Simulation summary

| Formula | System | Method | Adsorbate charge state from Bader charge analysis (net charge, electron gain negative) [e] | Adsorption-induced work function change [eV] |
|---|---|---|---|---|
| Ta(NtBu)(NEt2)3 adsorbed on Ru(0001), with a quarter layer of O in hcp hollows (2×2) | 0.57 intact molecules per nm² | r2SCAN+rVV10 | 0.45 | -1.16 |